Calculated properties

Q: What does HSE06 give for the palladium thallium bromide PdTl₂Br₆ (space group #225)?
A: The Poisson's ratio νH in the Hill approximation is 0.305, the vL (polycrystal) is 1.948 km/s, the polycrystalline transverse sound velocity is 1.031 km/s and the ΘD (elastic) is 108.5 K.

Task: estimate the PBEsol result for CaIn2O4 (space group Fd-3m).
Answer: Poisson's ratio νH in the Hill approximation 0.364, vL (polycrystal) 5.737 km/s, polycrystalline transverse sound velocity 2.650 km/s and ΘD (elastic) 367.0 K

Q: What does PBEsol give for the Ta-Au compound TaAu (space group #67)?
A: The Poisson's ratio νH in the Hill approximation is 0.425, the vL (polycrystal) is 3.631 km/s, the polycrystalline transverse sound velocity is 1.310 km/s and the ΘD (elastic) is 171.6 K.

Task: estimate the PBEsol result for the copper vanadium sulfide Cu₃VS₄ (space group #215).
Answer: Poisson's ratio νH in the Hill approximation 0.408, vL (polycrystal) 5.213 km/s, polycrystalline transverse sound velocity 2.052 km/s and ΘD (elastic) 267.7 K

Task: estimate the PBEsol result for O₄SiTi (space group #216).
Answer: Poisson's ratio νH in the Hill approximation 0.397, vL (polycrystal) 8.938 km/s, polycrystalline transverse sound velocity 3.695 km/s and ΘD (elastic) 454.0 K

Q: What does PBEsol give for the Sc-Zn-Ga-In compound ScZnGaIn (space group #47)?
A: The Poisson's ratio νH in the Hill approximation is 0.232, the vL (polycrystal) is 4.746 km/s, the polycrystalline transverse sound velocity is 2.805 km/s and the ΘD (elastic) is 353.2 K.

Q: What does PBEsol give for the lithium potassium aluminum chloride LiK₂AlCl₆ (space group #225)?
A: The Poisson's ratio νH in the Hill approximation is 0.261, the vL (polycrystal) is 4.520 km/s, the polycrystalline transverse sound velocity is 2.569 km/s and the ΘD (elastic) is 300.3 K.

Q: What does LDA give for the Ti-Ru-Rh-Al compound TiRuRhAl (space group #216)?
A: The Poisson's ratio νH in the Hill approximation is 0.271, the vL (polycrystal) is 6.940 km/s, the polycrystalline transverse sound velocity is 3.891 km/s and the ΘD (elastic) is 543.6 K.

Task: estimate the PBEsol result for the calcium manganese oxide Ca₃Mn₂O₅ (space group #71).
Answer: Poisson's ratio νH in the Hill approximation 0.226, vL (polycrystal) 7.453 km/s, polycrystalline transverse sound velocity 4.432 km/s and ΘD (elastic) 638.2 K

Q: What does PET-OMAD-S (machine-learned potential) give for B2 AgSc (space group #221)?
A: The Poisson's ratio νH in the Hill approximation is 0.333, the vL (polycrystal) is 4.421 km/s, the polycrystalline transverse sound velocity is 2.213 km/s and the ΘD (elastic) is 275.4 K.

Q: What does PBEsol give for the strontium gallium oxide Sr₃GaO (space group #221)?
A: The Poisson's ratio νH in the Hill approximation is 0.296, the vL (polycrystal) is 3.974 km/s, the polycrystalline transverse sound velocity is 2.140 km/s and the ΘD (elastic) is 239.5 K.

Task: estimate the PBEsol result for A15 Mo3Sn (space group Pm-3n).
Answer: Poisson's ratio νH in the Hill approximation 0.295, vL (polycrystal) 6.084 km/s, polycrystalline transverse sound velocity 3.280 km/s and ΘD (elastic) 430.5 K

Q: What does PBEsol give for Na3SbS4 (space group P-43m)?
A: The Poisson's ratio νH in the Hill approximation is 0.380, the vL (polycrystal) is 3.717 km/s, the polycrystalline transverse sound velocity is 1.635 km/s and the ΘD (elastic) is 179.9 K.

Q: What does PBEsol give for Li3SbO4 (space group P-43n)?
A: The Poisson's ratio νH in the Hill approximation is 0.345, the vL (polycrystal) is 4.756 km/s, the polycrystalline transverse sound velocity is 2.311 km/s and the ΘD (elastic) is 347.9 K.

Task: estimate the PBEsol result for the zirconium aluminum antimonide ZrAlSb₂ (space group #38).
Answer: Poisson's ratio νH in the Hill approximation 0.258, vL (polycrystal) 4.793 km/s, polycrystalline transverse sound velocity 2.739 km/s and ΘD (elastic) 322.4 K

Q: What does PBEsol give for the cadmium hafnium oxide Cd₆HfO₈ (space group #225)?
A: The Poisson's ratio νH in the Hill approximation is 0.344, the vL (polycrystal) is 4.805 km/s, the polycrystalline transverse sound velocity is 2.342 km/s and the ΘD (elastic) is 327.8 K.

Q: What does PBEsol give for the Ti-Nb-V compound TiNbV₄ (space group #216)?
A: The Poisson's ratio νH in the Hill approximation is 0.445, the vL (polycrystal) is 5.602 km/s, the polycrystalline transverse sound velocity is 1.759 km/s and the ΘD (elastic) is 244.6 K.

Task: estimate the PBEsol result for Nb3Rh (space group Pm-3n).
Answer: Poisson's ratio νH in the Hill approximation 0.315, vL (polycrystal) 6.008 km/s, polycrystalline transverse sound velocity 3.121 km/s and ΘD (elastic) 407.4 K

Q: What does PBEsol give for B2 FeSi?
A: The Poisson's ratio νH in the Hill approximation is 0.294, the vL (polycrystal) is 7.896 km/s, the polycrystalline transverse sound velocity is 4.263 km/s and the ΘD (elastic) is 653.0 K.
Experimentally, FeSi (phase not stated) has a Debye temperature of 680 K (from elastic constants, calculated from measured elastic constants).

Q: What does r2SCAN give for NbPtGa (space group F-43m)?
A: The Poisson's ratio νH in the Hill approximation is 0.321, the vL (polycrystal) is 5.085 km/s, the polycrystalline transverse sound velocity is 2.610 km/s and the ΘD (elastic) is 330.6 K.

Task: estimate the PBEsol result for the Mo-Ir-Ni compound Mo₂IrNi (space group #47).
Answer: Poisson's ratio νH in the Hill approximation 0.295, vL (polycrystal) 6.033 km/s, polycrystalline transverse sound velocity 3.254 km/s and ΘD (elastic) 451.7 K

Task: estimate the SOGGA result for the Mg-Ga compound Mg₇Ga (space group #225).
Answer: Poisson's ratio νH in the Hill approximation 0.276, vL (polycrystal) 5.469 km/s, polycrystalline transverse sound velocity 3.044 km/s and ΘD (elastic) 363.4 K

Task: estimate the PBEsol result for CNTaTi (space group #25).
Answer: Poisson's ratio νH in the Hill approximation 0.290, vL (polycrystal) 6.734 km/s, polycrystalline transverse sound velocity 3.663 km/s and ΘD (elastic) 554.7 K

Q: What does PBEsol give for the cesium strontium iridium hydride CsSrIrH₆ (space group #216)?
A: The Poisson's ratio νH in the Hill approximation is 0.435.

Task: estimate the PBEsol result for ScAgAlSn (space group Pmmm).
Answer: Poisson's ratio νH in the Hill approximation 0.278, vL (polycrystal) 4.793 km/s, polycrystalline transverse sound velocity 2.657 km/s and ΘD (elastic) 330.7 K

Q: What does HSE06 give for the Mn-Fe-In compound Mn₂FeIn (space group #123) (remark: doubtful)?
A: The Poisson's ratio νH in the Hill approximation is 0.247, the vL (polycrystal) is 4.658 km/s, the polycrystalline transverse sound velocity is 2.700 km/s and the ΘD (elastic) is 347.0 K.

Task: estimate the PBEsol result for TiVGe (space group P-62m).
Answer: Poisson's ratio νH in the Hill approximation 0.318, vL (polycrystal) 6.261 km/s, polycrystalline transverse sound velocity 3.233 km/s and ΘD (elastic) 439.8 K

Task: estimate the PBEsol result for the La-Y-Ag compound LaYAg₂ (space group #38).
Answer: Poisson's ratio νH in the Hill approximation 0.423, vL (polycrystal) 3.192 km/s, polycrystalline transverse sound velocity 1.166 km/s and ΘD (elastic) 133.8 K

Task: estimate the rev-vdW-DF2 result for the lead arsenide Pb₃As₄ (space group #215).
Answer: Poisson's ratio νH in the Hill approximation 0.290, vL (polycrystal) 2.614 km/s, polycrystalline transverse sound velocity 1.421 km/s and ΘD (elastic) 150.7 K

Q: What does PBEsol give for the magnesium hafnium fluoride MgHfF₆ (space group #225)?
A: The Poisson's ratio νH in the Hill approximation is 0.291, the vL (polycrystal) is 5.570 km/s, the polycrystalline transverse sound velocity is 3.023 km/s and the ΘD (elastic) is 400.1 K.

Q: What does PBEsol give for the Cs-K-Bi compound CsK₂Bi (space group #225)?
A: The Poisson's ratio νH in the Hill approximation is 0.228, the vL (polycrystal) is 2.355 km/s, the polycrystalline transverse sound velocity is 1.398 km/s and the ΘD (elastic) is 133.4 K.

Task: estimate the r2SCAN result for zinc-blende BeSe (space group #216).
Answer: Poisson's ratio νH in the Hill approximation 0.215, vL (polycrystal) 6.056 km/s, polycrystalline transverse sound velocity 3.647 km/s and ΘD (elastic) 464.8 K